Calculated properties

* LiY$_2$OsO$_6$ (P2$_1$/c, monoclinic): DFT-r2SCAN Weiss constant θ -115 K
* CoV$_2$S$_4$ (C2/m, monoclinic): DFT-r2SCAN Weiss constant θ -322 K
* Ni$_3$Rh$_2$Ir$_2$ (C2/m, monoclinic): DFT-r2SCAN Weiss constant θ 200 K
* W$_2$Cr$_3$Mn (R$\bar{3}$m, rhombohedral): DFT-r2SCAN (remark: With all its spins parallel, the crystal lies 2.4 meV per spin above this order in r2SCAN, which is far more than in the model. So its spins don't follow the model, and none of these values can be relied on) Weiss constant θ 176 K
* Sr$_3$MgTc$_2$O$_9$ (P$\bar{3}$m1, trigonal): DFT-r2SCAN Weiss constant θ -323 K
* RaGdF5 (C2/c): DFT-r2SCAN Weiss constant θ 0.066 K
* NiHfTeO$_6$ (P$\bar{3}$1c, trigonal): r2SCAN+U Weiss constant θ -16 K
* RbCoScCl$_6$ (C2, monoclinic): r2SCAN+U+rVV10 Weiss constant θ -1.1 K